Simulation summary

When CrSeS (P3m1) is calculated with SCAN+rVV10, the volume is 18.9 Å³/atom. As measured, Pd2Si2U (I4/mmm) has an ordered moment of 2 μB (ThCr2Si2 type, for U). We ran PBEsol+SOC on Pd2Si2U (I4/mmm, tetragonal) and found that its density of states within about 0.4 eV of the Fermi level is 1.373 states/eV per atom, its largest spin moment on one atom is 1.607 μB and its largest orbital moment on one atom, in size is 2.318 μB. We ran r²SCAN on Al3As4Ga3Sb2 (P3m1, trigonal) and found that its volume is 25.0 Å³/atom. We ran PBEsol on RuW2 (I4/mmm, tetragonal) (remark: doubtful: two programs disagree under PBEsol) and found that its reflectance at 589 nm is 54.64 %, its extinction coefficient at 589 nm is 3.191 and its extinction coefficient at 193 nm is 2.886. When F6K2LaNa (I4/m, tetragonal) is calculated with SevenNet-l3i5 (machine-learned potential), the volume is 18.7 Å³/atom. We ran HSE06 on Co5CuNi (I4mm, tetragonal) and found that its calculated band gap is 0.00 eV. When Al2LaO6Y (R32, rhombohedral) is calculated with r2SCAN0, the calculated band gap is 7.44 eV. When AgAlSc4Se8 (P-42m, tetragonal) (uniaxial ε_[100] = +2.4%, ε_⊥ = 0) is calculated with r²SCAN, the electron effective mass is 2.21 m_e. When Ba3GeTe4 (P4/mmm, tetragonal) is calculated with rSCAN, the hole mass (harmonic mean over directions) is 0.481 m_e and the median energy of the optical transitions is 3.033 eV. We ran PBEsol on B2InN5Sc2 (P-1, triclinic) and found that its formation energy is -0.94 eV/atom. When NO3Y4 (Pm-3m, cubic) is calculated with GAM, the Poisson's ratio (Hill average) is 0.238, the longitudinal speed of sound in a polycrystal is 6.461 km/s, the transverse speed of sound in a polycrystal is 3.788 km/s and the elastic Debye temperature is 512.6 K. When Sn6Ge5Si (P3m1) (-1.6% biaxial strain in the (0001) plane) is calculated with SevenNet-l3i5 (machine-learned potential), the volume is 28.9 Å³/atom. We ran PBEsol on Br2CuH4O4Pb2 (P4mm, tetragonal) (fixed H4Pb2CuO4Cl2 cell) and found that its reflectance at 589 nm is 17.23 %, its refractive index at 589 nm is 2.419, its extinction coefficient at 589 nm is 0.034, its refractive index at 193 nm is 2.183 and its extinction coefficient at 193 nm is 1.612. When BaHg3Mg2O6 (C2/m, monoclinic) is calculated with MACE-MPA-0 (machine-learned potential), the formation energy is -1.62 eV/atom. We ran r²SCAN on CrMo2N5W2 (P3m1, trigonal) (P3m1 ordered phase, 9% dissimilar pairs) and found that its lattice constant a is 2.841 Å, its lattice constant c is 14.04 Å, its density is 11.54 g/cm³ and its mean distance to the nearest neighbour is 2.137 Å. We ran HISS on BiCrTe2 (R-3m, rhombohedral) and found that its largest spin moment on one atom is 3.405 μB. We ran MACE-MPA-0 (machine-learned potential) on SnHg3Se4 (I-42m) (+1% uniaxial strain along [100]) and found that its volume is 33.3 Å³/atom. When Ba2NiPtZn6 (Fm-3m, cubic) is calculated with PBEsol+DMFT, the calculated band gap is 0.00 eV. When CuO3Sn2 (P4mm, tetragonal) (ε_[110] = +1.5%, uniaxial) is calculated with r2SCAN+D3(BJ), the mean transverse strain is -0.462 %. We ran r²SCAN on Cu2HgSnSSe3 (Cm) and found that its shortest distance from Sn to its first shell of neighbours is 2.469 Å and its longest distance from Sn to its first shell of neighbours is 2.583 Å. When Al4Ca2CuGa3 (P-4m2, tetragonal) is calculated with r2SCAN+rVV10, the volume is 19.0 Å³/atom. When AsCaCu (P-62m, hexagonal) is calculated with rMS-RPBEl, the calculated band gap is 0.00 eV. We ran r²SCAN on TaSn2 (P6222) and found that its density of states within about 0.2 eV of the Fermi level is 0.478 states/eV per atom, its shear modulus (Hill average) is 76.34 GPa, its Young's modulus (Hill average) is 191.0 GPa, its energy relative to the Fddd structure is 123.1 meV/atom, its Poisson's ratio (Hill average) is 0.251 and its longitudinal speed of sound in a polycrystal is 4.513 km/s. We ran revTPSS on Au4Ga3Pb3 (P3m1, trigonal) and found that its calculated band gap is 0.00 eV. We ran LDA on Sc4Bi3S (Cmmm) and found that its density of states within about 0.2 eV of the Fermi level is 0.443 states/eV per atom. When GeMg2O6Zr (R3, rhombohedral) is calculated with r²SCAN, the hole mass (harmonic mean over directions) is 2.714 m_e, the shear modulus (Hill average) is 105.5 GPa, the Young's modulus (Hill average) is 267.8 GPa, the elastic constant C11 is 344.3 GPa and the elastic constant C12 is 133.6 GPa. When Hf2O8SiSn (Cmm2, orthorhombic) is calculated with r²SCAN, the formation energy is -3.04 eV/atom. When CdMoN2 (P6_3mc, hexagonal) (ε_[0001] = -0.5%, uniaxial) is calculated with r²SCAN, the lattice constant a is 2.970 Å, the lattice constant c is 12.54 Å, the density is 8.198 g/cm³, the mean distance to the nearest neighbour is 2.107 Å, the shortest distance from Mo to its first shell of neighbours is 2.078 Å and the longest distance from Mo to its first shell of neighbours is 2.127 Å. We ran SevenNet-l3i5 (machine-learned potential) on Nb2Ni (P4/nmm, tetragonal) and found that its shear modulus (Hill average) is 46.09 GPa, its Young's modulus (Hill average) is 129.3 GPa, its elastic constant C11 is 266.0 GPa, its elastic constant C12 is 198.4 GPa, its elastic constant C13 is 193.1 GPa and its elastic constant C33 is 295.4 GPa. When Li2S6SiTl2 (Cc, monoclinic) is calculated with SOGGA (remark: doubtful: it includes the strain energy of another functional's geometry), the formation energy is -0.64 eV/atom. When Mg2SSe3Zn2 (P-42_1m, tetragonal) is calculated with WC, the median energy of the optical transitions is 5.593 eV. We ran PBEsol on N4Nb3Ta (P2_1/m, monoclinic) (at a pressure of 3 GPa) and found that its volume is 10.5 Å³/atom.